First-principles data

[PBEsol ΔSCF on r2SCAN+rVV10 geometries] AlN(10-10) with one NH2 on each surface Al atom and one H on each surface N atom, Al atom (in AlClH2N; bonded to N and Cl, and to 2 N of the surface) of the adsorbed product of the step N-AlMeCl* + NH3 → N-AlCl(NH2)* + CH4 (earlier: AlMe2Cl monomer binds at N-H and loses Me as CH4), surface coverage 1.08 nm⁻² (remark: its lab check passed, but had no case like this; its calibration, in a metal, may not carry over; the product may have lower forms): Al 2p3/2 core-level binding energy (CLBE, from the surface's pre-adsorption vacuum level, aligned to one measured peak) = 77.90 eV
[r2SCAN ΔSCF on r2SCAN+rVV10 geometries] Si0.5Ge0.5(100)-(2×1), with one H on each dimer atom, Al atom (in C2H6Al; bonded to 2 C, and to Ge of the surface) of reacted AlMe3 (split into C2H6Al (on Ge) and CH3 (on Si)), coverage 0.82 per nm² (remark: its lab check passed, but had no case like this; one random arrangement of the alloy; its calibration, in a metal, may not carry over; other products may be lower): Al 2p3/2 core-level binding energy (CLBE, from the surface's pre-adsorption vacuum level, aligned to one measured peak) = 77.65 eV
[PBEsol ΔSCF on r2SCAN+rVV10 geometries] uncovered (111) face of aluminum, surface Al atom (bonded to 6 Al, and to Cl and Mo of the adsorbate; 0.4 Å above the adsorbate-free surface's top heavy atom) beside intact adsorbed MoO2Cl2, surface coverage 0.91 nm⁻² (remark: its lab check passed, but had no case like this; partly dissociated, with a bond stretched by over 18%; at best metastable, as a reacted form is lower): aluminum 2p3/2 electron binding energy below the Fermi level after calibration against a single experimental peak = 73.12 eV, Al 2p3/2 CLS relative to the substrate component = 0.48 eV
[r2SCAN ΔSCF on r2SCAN+rVV10 geometries] am-Al2O3 with a surface OH concentration of 7.2 per nm², surface Al atom (bonded to 5 O, and to F of the adsorbate; 1.8 Å below the adsorbate-free surface's top heavy atom) beside intact adsorbed SF4, surface coverage 0.90 nm⁻² (remark: its lab check passed, but had no case like this; one small patch, and a learned potential made the glass; the surface is metastable, as it has a lower form; partly dissociated, with a bond stretched by over 18%; its calibration, in a metal, may not carry over; at best metastable, as a reacted form is lower): Al 2p3/2 core-level binding energy (CLBE, from the surface's pre-adsorption vacuum level, aligned to one measured peak) = 80.04 eV
[PBEsol ΔSCF on r2SCAN+rVV10 geometries] bare RuAl(110) surface, surface Al atom (bonded to 6 Ru and 4 Al, and to Al of the adsorbate; 0.1 Å below the adsorbate-free surface's top heavy atom) beside intact adsorbed AlMe2Cl, surface coverage 1.00 nm⁻² (remark: its lab check passed, but had no case like this; its calibration, in a metal, may not carry over; at best metastable, as a reacted form is lower): aluminum 2p3/2 electron binding energy below the Fermi level after calibration against a single experimental peak = 71.83 eV
[r2SCAN ΔSCF on r2SCAN+rVV10 geometries] α-cristobalite SiO2(101) with 4.9 Q³ silanols/nm², Al atom (bonded to 3 O, and to O of the surface) of intact adsorbed Al(OiPr)3, surface coverage 0.61 nm⁻² (remark: its lab check passed, but had no case like this; its calibration, in a metal, may not carry over): Al 2p3/2 core-level binding energy (CLBE, from the surface's pre-adsorption vacuum level, aligned to one measured peak) = 79.48 eV
[HSE06 ΔSCF on r2SCAN+rVV10 geometries] amorphous HfO2 with 6.7 OH per nm², Al atom (in C4H10Al; bonded to 2 C, and to 2 O of the surface) of the adsorbed product of the step O-H* + AlEt3 → O-AlEt2* + C2H6, coverage 0.84 per nm² (remark: its lab check passed, but had no case like this; one small patch, and a learned potential made the glass; its calibration, in a metal, may not carry over; the product may have lower forms): Al 2p3/2 core-level binding energy (CLBE, from the surface's pre-adsorption vacuum level, aligned to one measured peak) = 76.99 eV
[r2SCAN ΔSCF on r2SCAN+rVV10 geometries] bare NiAl(110) surface, surface Al atom (bonded to 6 Ni and 4 Al, and to O of the adsorbate; 0.1 Å above the adsorbate-free surface's top heavy atom) beside intact adsorbed H2O, surface coverage 1.08 nm⁻² (remark: its lab check passed, but had no case like this; its calibration, in a metal, may not carry over): aluminum 2p3/2 electron binding energy below the Fermi level after calibration against a single experimental peak = 72.86 eV
[RPBE ΔSCF on r2SCAN+rVV10 geometries] uncovered (0001) face of ruthenium, Al atom (in AlCl2; bonded to 2 Cl, and to 3 Ru of the surface) of reacted AlCl3 (split into AlCl2 (on Ru) and Cl (on Ru)), surface coverage 0.99 nm⁻² (remark: its lab check passed, but had no case like this; its calibration, in a metal, may not carry over; other products may be lower): aluminum 2p3/2 electron binding energy below the Fermi level after calibration against a single experimental peak = 72.99 eV
[r2SCAN ΔSCF on r2SCAN+rVV10 geometries] adsorbate-free β-Si3N4(0001), Al atom (bonded to 3 Cl, and to N of the surface) of intact adsorbed AlCl3, surface coverage 0.67 nm⁻² (remark: its lab check passed, but had no case like this; the surface is metastable, as it has a lower form; its calibration, in a metal, may not carry over; at best metastable, as a reacted form is lower): Al 2p3/2 core-level binding energy (CLBE, from the surface's pre-adsorption vacuum level, aligned to one measured peak) = 81.33 eV
[RPBE ΔSCF on r2SCAN+rVV10 geometries] bare CoSi2(111), ending in a Si-Co-Si trilayer, Al atom (bonded to 2 C and Cl, and to Co of the surface) of intact adsorbed AlMe2Cl, coverage 0.91 per nm² (remark: its lab check passed, but had no case like this; its calibration, in a metal, may not carry over; at best metastable, as a reacted form is lower): aluminum 2p3/2 electron binding energy below the Fermi level after calibration against a single experimental peak = 72.53 eV
[HSE06 ΔSCF on r2SCAN+rVV10 geometries] clean Si(100)-p(2×2) with buckled dimers, Al atom (in C4H10AlO; bonded to O and C, and to Si of the surface) of reacted AlMe2(OiPr) (split into C4H10AlO (on Si) and CH3 (on Si)), surface coverage 0.85 nm⁻² (remark: its lab check passed, but had no case like this; its calibration, in a metal, may not carry over; other products may be lower): Al 2p3/2 core-level binding energy (CLBE, from the surface's pre-adsorption vacuum level, aligned to one measured peak) = 79.30 eV
[r2SCAN ΔSCF on r2SCAN+rVV10 geometries] gaseous chlorodimethylaluminium (AlMe2Cl), Al atom (bonded to 2 C and Cl), isolated, in vacuum (remark: its lab check passed, but lacked some of these elements; its calibration, in a metal, may not carry over): Al 2p3/2 CEBE (vs. vacuum, calibrated to one measured line) = 80.45 eV
[RPBE ΔSCF on r2SCAN+rVV10 geometries] Ir(111)-(2×2)-O (θ = 1/4, fcc sites), Al atom (bonded to 2 C and Cl, and to O of the surface) of intact adsorbed AlMe2Cl, surface coverage 0.98 nm⁻² (remark: its lab check passed, but had no case like this; its calibration, in a metal, may not carry over; at best metastable, as a reacted form is lower): aluminum 2p3/2 electron binding energy below the Fermi level after calibration against a single experimental peak = 72.67 eV